formula; symmetry; case; method; remark; surface energy [J/m2]
WMoSi4; C2/m; (100) surface, 7.8 Å film; GGA-PBE; doubtful: it includes the strain energy of another functional's geometry; 2.4
HfWO4; Cmmm, No. 65; (010) slab, 7.0 Å film; CHGNet 0.3.0 (machine-learned potential); -; 0.6
L10 NiZn; -; (110) slab, 7.7 Å film; PET-MAD-S 1.6 (machine-learned potential); -; 1.8
aluminum orthovanadate (AlVO4); I-4m2, No. 119; (100) slab, 3.7 Å film; PBEsol+U; doubtful: it includes the strain energy of another functional's geometry; 0.5
ThPt2Si2; P4/nmm, No. 129; (100) slab, 4.3 Å film; r2SCAN+SOC; doubtful: it includes the strain energy of another functional's geometry; 1.5
B2 AlPt; Pm-3m, No. 221; (110) slab, 8.7 Å film; GGA-PBE; doubtful: it includes the strain energy of another functional's geometry; 1.1
In5P4Sb; R3m, No. 160; (11-20) slab, 4.2 Å film; PET-OMat-S+D3(BJ) (machine-learned potential); -; 0.6
Si2CGe; R3m, No. 160; (11-20) slab, 7.0 Å film; GGA-PBEsol; -; 1.2